DFT results

DFT-HSE06 predicts that cubic perovskite SRO (remark: doubtful: the run may have ended in a false, metastable or unconverged electronic or spin state) has an electronic DOS in a window of about ±0.4 eV centered on the Fermi energy of 0.175 states/eV per atom, a DOS spin polarization near EF of -92.97 % and a highest Γ-point phonon frequency of the simulation cell of 574.2 1/cm.
DFT-r2SCAN gives HfGeSe4 (I41/a) (+2.4% strain along [100], no Poisson relaxation) a calculated energy gap of 0.00 eV.
DFT-r2SCAN gives MgZr2N (R3m) a volume of 18.2 Å³/atom.
PET-OMAD-S (machine-learned potential) gives ZrTi2Ru (P4mm) a shear modulus (VRH average) of 52.07 GPa, a Hill-averaged Young's modulus of 137.4 GPa, a C11 of 228.2 GPa, a C12 of 78.99 GPa, a C13 of 91.63 GPa and a C33 of 169.7 GPa.
GAM predicts that Zn3InGaSe6 (R3m) has a volume of 26.5 Å³/atom.
SCAN+rVV10 gives Ga4SeS3 (Cm) a volume of 22.3 Å³/atom.
BLYP predicts that SrZnC2O6 (R-3) (remark: without LO-TO splitting) has a top zone-centre optical mode of 1328 1/cm.
PET-OMAD-S (machine-learned potential) gives tungsten mononitride (WN) (Pnma) a shear modulus (VRH average) of 185.2 GPa, a Hill-averaged Young's modulus of 473.0 GPa, an energy relative to the WC-type phase of -98.35 meV/atom, a VRH Poisson's ratio of 0.277, a longitudinal sound velocity vl (polycrystalline) of 6.062 km s⁻¹ and an aggregate shear-wave velocity VS of 3.365 km s⁻¹. Measurements on WN (phase not stated) find a Young's modulus of 390 GPa (single crystal).
PET-OMAD-S (machine-learned potential) gives In3GaN2SbP (Cm) a shear modulus (VRH average) of 29.46 GPa, a Hill-averaged Young's modulus of 78.70 GPa, a VRH Poisson's ratio of 0.336, an estimated Vickers hardness (empirical correlation) of 4.448 GPa, a longitudinal sound velocity vl (polycrystalline) of 4.454 km s⁻¹ and an aggregate shear-wave velocity VS of 2.214 km s⁻¹.
DFT-PBEsol gives AuAlS2 (P2/c) (+1.5% strain applied along the [001] axis) a strain energy per atom of 1.423 meV/atom and a σ (uniaxial, tension positive) of 1.634 GPa.
DFT (LDA) predicts that CuPS4 (P-1) (remark: doubtful: it includes the strain energy of another functional's geometry) has a formation enthalpy of -0.21 eV atom⁻¹.
PET-OMat-S (machine-learned potential) predicts that SrNa2SiTe4 (I222) (cell parameters taken from SrAg2SiTe4) (remark: without LO-TO splitting) has a top zone-centre optical mode of 361 1/cm.
DFT-PBEsol predicts that SrCu2O2 (I41/amd) (+2% strain applied along the [001] axis) (remark: without LO-TO splitting) has a top zone-centre optical mode of 593 1/cm.
optB86b-vdW predicts that Ga2PAs (P3m1) has a volume of 21.8 Å³/atom.
r2SCAN+rVV10 gives Ni3O4 (Cmmm) (remark: not the ground state; doubtful) an electronic DOS in a window of about ±0.4 eV centered on the Fermi energy of 0.822 states/eV per atom.
DFT (LDA) gives LaGaSe2 (P21/m) a hole eff. mass (directional harmonic avg.) of 0.278 m_e.